We ran hybrid DFT (HSE06) on Cd$_{2}$Pb$_{3}$Se$_{5}$ (#166) (+2% uniaxial deformation along [11$\bar{2}$0], cell otherwise fixed) and found that its mean distance to the nearest neighbour is 2.959 Å, its shortest distance from Se to its first shell of neighbours is 2.855 Å and its longest distance from Se to its first shell of neighbours is 3.082 Å.
We ran r²SCAN+rVV10 on GeAt$_{2}$ (#186) (keeping the SnAt$_{2}$ lattice) and found that its mean distance to the nearest neighbour is 3.145 Å and its mean distance from the Ge site to its 6 nearest neighbours is 3.145 Å.
When TiPt2S3Se3 (R3) (on the lattice of TiSn2S3Se3) is calculated with r²SCAN+rVV10, the mean distance to the nearest neighbour is 2.461 Å and the mean distance from the Pt site to its 6 nearest neighbours is 2.486 Å.
We ran DFT-PBEsol on Cr4Cu2CN (Pmm2) (+1.5% uniaxial strain along [001], other dimensions held) (remark: doubtful) and found that its mean distance to the nearest neighbour is 2.044 Å, its shortest distance from C to its first shell of neighbours is 1.877 Å and its longest distance from C to its first shell of neighbours is 1.977 Å.
When SnCoCu$_{2}$ (#216) (keeping the Au$_{2}$CoSn lattice) is calculated with DFT (r2SCAN), the mean distance to the nearest neighbour is 2.839 Å and the mean distance from the Cu site to its 8 nearest neighbours is 2.839 Å.
When Na2CoSe2 (Ibam) (120° spin spiral) is calculated with DFT-PBEsol, the mean distance to the nearest neighbour is 2.594 Å.
When W$_{2}$NbGe$_{2}$Si$_{4}$ (#42) (-2.25% uniaxial deformation along [010], cell otherwise fixed) is calculated with DFT (r2SCAN), the mean distance to the nearest neighbour is 2.598 Å, the shortest distance from Si to its first shell of neighbours is 2.571 Å and the longest distance from Si to its first shell of neighbours is 2.694 Å.
We ran DFT (r2SCAN) on Lu2Se3 (R-3) (on the lattice of Sc2Se3) and found that its mean distance to the nearest neighbour is 2.695 Å and its mean distance from the Lu site to its 6 nearest neighbours is 2.740 Å.